Calculated properties

| Formula | Symmetry | Case | Method | Remark | Result |
|---|---|---|---|---|---|
| SrNiZn₂ | R3m | on the lattice of SrNiCu2 | r²SCAN | - | average nearest-neighbor distance ⟨dNN⟩ 2.540 Å; average Zn-site bond length (6 nearest neighbors) 2.453 Å |
| AgCuAl₂ | P6₃mc | on the lattice of IrCuAl2 | r²SCAN | - | average nearest-neighbor distance ⟨dNN⟩ 2.479 Å; average Ag-site bond length (11 nearest neighbors) 2.687 Å |
| Mn₂InP₂ | Cmmm | on the lattice of Mn2InB2 | GGA-PBEsol | - | average nearest-neighbor distance ⟨dNN⟩ 2.186 Å; average P-site bond length (2 nearest neighbors) 2.066 Å |
| WSnO4 | Pnna | +1.5% biaxial strain in the (001) plane, other dimensions held | HSE | - | average nearest-neighbor distance ⟨dNN⟩ 1.883 Å; min. Sn–1NN distance 2.193 Å; maximum distance from Sn to its first-shell neighbors 2.399 Å |
| stannite Ag₂CdSnSe₄ | - | +4.5% biaxial strain in the (110) plane, other dimensions held | r²SCAN | - | average nearest-neighbor distance ⟨dNN⟩ 2.657 Å; min. Cd–1NN distance 2.727 Å; maximum distance from Cd to its first-shell neighbors 2.784 Å |
| Y2Ru2Zn | Immm | +3.6% shear strain between [010] and [100] | r²SCAN | - | average nearest-neighbor distance ⟨dNN⟩ 2.674 Å; min. Zn–1NN distance 2.612 Å; maximum distance from Zn to its first-shell neighbors 2.660 Å |
| CsKRb2Li4Te4 | I4mm | +1.5% biaxial strain in the (001) plane, other dimensions held | r²SCAN | - | average nearest-neighbor distance ⟨dNN⟩ 3.159 Å; min. Cs–1NN distance 3.763 Å; maximum distance from Cs to its first-shell neighbors 3.821 Å |
| HfZr₂TiO₈ | Pm | +3% biaxial strain in the (001) plane, other dimensions held | r²SCAN | - | average nearest-neighbor distance ⟨dNN⟩ 1.972 Å; min. O–1NN distance 1.831 Å; maximum distance from O to its first-shell neighbors 2.187 Å |
| CuPb₂As₃ | Cc | +3% biaxial strain in the (010) plane, other dimensions held | r²SCAN | - | average nearest-neighbor distance ⟨dNN⟩ 2.541 Å; min. As–1NN distance 2.403 Å; maximum distance from As to its first-shell neighbors 2.439 Å |
| VAu | P4/nmm | on the lattice of TiAu | r²SCAN | - | average nearest-neighbor distance ⟨dNN⟩ 2.754 Å; average V-site bond length (14 nearest neighbors) 2.958 Å |
| Si2N2O | Cmc21 | -4.5% biaxial strain in the (010) plane, other dimensions held | r²SCAN | - | average nearest-neighbor distance ⟨dNN⟩ 1.642 Å; min. Si–1NN distance 1.609 Å; maximum distance from Si to its first-shell neighbors 1.709 Å |
| VWCu2 | Cmmm | on the lattice of VWIr2 | r²SCAN | - | average nearest-neighbor distance ⟨dNN⟩ 2.716 Å; average Cu-site bond length (12 nearest neighbors) 2.726 Å |
| NbSiAs | P4/nmm | -3% biaxial strain in the (110) plane, other dimensions held | r²SCAN | - | average nearest-neighbor distance ⟨dNN⟩ 2.540 Å; min. Nb–1NN distance 2.609 Å; maximum distance from Nb to its first-shell neighbors 2.738 Å |
| CoB | P6₃/mmc | on the lattice of IrB | r²SCAN | - | average nearest-neighbor distance ⟨dNN⟩ 2.118 Å; average Co-site bond length (6 nearest neighbors) 2.240 Å |
| wurtzite ZnTe | P6₃mc | +5.4% shear strain between [1-100] and [11-20] | r²SCAN | - | average nearest-neighbor distance ⟨dNN⟩ 2.631 Å; min. Zn–1NN distance 2.631 Å; maximum distance from Zn to its first-shell neighbors 2.665 Å |
| VFeRhPt | Pmmm | +1% uniaxial strain along [001], other dimensions held | r²SCAN | doubtful | average nearest-neighbor distance ⟨dNN⟩ 2.655 Å; min. Rh–1NN distance 2.655 Å; maximum distance from Rh to its first-shell neighbors 2.735 Å |